First-principles data

A freestanding sheet of BiI3 was studied in DFT-PBEsol, where its ionization energy equals 6.33 eV.
Within HSEsol, a freestanding sheet of CoCl2 is found to have an ionization energy of 8.15 eV.
Within DFT-PBEsol, a freestanding sheet of BN (biaxially strained in plane by +1.5%) is found to have an ionization energy of 5.95 eV.
Within DFT (r2SCAN), a sheet of W2SSe3 (-0.8% uniaxial strain in its plane, at right angles to a shortest lattice vector) (remark: doubtful) is found to have an ionization energy of 5.59 eV.
A freestanding sheet of SnBiSbTe4 was studied in DFT-PBEsol (remark: doubtful), where its ionization energy equals 5.12 eV.
A freestanding sheet of VReS4 (uniaxial Δa/a0 = +1.5%, with a the shortest lattice vector) was studied in DFT (r2SCAN), where its ionization energy equals 5.76 eV.
Within HSEsol, a freestanding sheet of HfS2 (uniaxially strained by +2% along a shortest lattice vector, transverse dimensions unchanged) is found to have an ionization energy of 7.05 eV.
A freestanding sheet of ZrS2 was studied in DFT (LDA), where its ionization energy equals 6.49 eV.
A freestanding sheet of WSTe was studied in DFT-PBEsol (remark: doubtful), where its ionization energy equals 5.29 eV.
A sheet of Hf2TiSe6 was studied in r2SCAN+rVV10, where its ionization energy equals 5.74 eV.
A sheet of TiSSe (on the lattice of SnSSe) was studied in DFT-PBE, where its ionization energy equals 5.94 eV.
Within HSE06@PBE, a freestanding sheet of SnSSe (remark: doubtful) is found to have an ionization energy of 6.56 eV.
A freestanding sheet of Mg2Br3F was studied in DFT (r2SCAN) (remark: doubtful), where its ionization energy equals 6.61 eV.
A freestanding sheet of PbO (uniaxially strained by +2% along a shortest lattice vector, transverse dimensions unchanged) was studied in PBE+D3(BJ), where its ionization energy equals 4.80 eV.
A freestanding sheet of BiSbSe3 was studied in hybrid DFT (HSE06) (remark: doubtful), where its ionization energy equals 6.06 eV.
Within DFT-PBE, a freestanding sheet of WMoS2Se2 (biaxially strained in plane by +0.75%) is found to have an ionization energy of 5.51 eV.
A freestanding sheet of CdZnCl4 (biaxially strained in plane by +3.6%) was studied in DFT-PBE, where its ionization energy equals 7.97 eV.
A freestanding sheet of BSb (biaxially strained in plane by +2%) was studied in DFT-PBEsol, where its ionization energy equals 4.66 eV.
Within DFT-PBEsol, a sheet of CdGeCl6 is found to have an ionization energy of 7.67 eV.
Within HSE06@PBE, a freestanding sheet of As2O3 is found to have an ionization energy of 6.92 eV.
A freestanding sheet of SnGe3Se4 (biaxially strained in plane by -1.6%) was studied in PBE+SOC (remark: doubtful), where its ionization energy equals 4.18 eV.
A freestanding sheet of W3MoS7Te (biaxially strained in plane by +2.4%) was studied in PW91 (remark: doubtful), where its ionization energy equals 5.19 eV.
A freestanding sheet of HfSe2 was studied in LAK, where its ionization energy equals 6.09 eV.
Within WC, a freestanding sheet of AsSbSeTe2 is found to have an ionization energy of 5.00 eV.
Within DFT (r2SCAN), a freestanding sheet of In4TeSeS2 (uniaxial strain εyy = -1%, y in-plane and ⊥ shortest lattice vector) (remark: doubtful) is found to have an ionization energy of 6.17 eV.
A sheet of SnPt2TeS2Se3 was studied in DFT (r2SCAN) (remark: doubtful), where its ionization energy equals 6.08 eV.
Within HSEsol, a sheet of SiSSe (on the lattice of GeSSe) (remark: doubtful) is found to have an ionization energy of 7.04 eV.
A freestanding sheet of Bi was studied in DFT (LDA), where its ionization energy equals 4.44 eV.
A freestanding sheet of CoI2 (lattice parameters set to FeI2 values) was studied in DFT (r2SCAN) (remark: doubtful), where its ionization energy equals 5.96 eV.
A sheet of WMoSe4 (+2.4% uniaxial strain in its plane, at right angles to a shortest lattice vector) was studied in DFT-PBE, where its ionization energy equals 5.16 eV.
A freestanding sheet of Ge2Bi3SbTe8 was studied in DFT (r2SCAN), where its ionization energy equals 5.19 eV.
A freestanding sheet of BiBr3 was studied in hybrid DFT (HSE06), where its ionization energy equals 7.96 eV.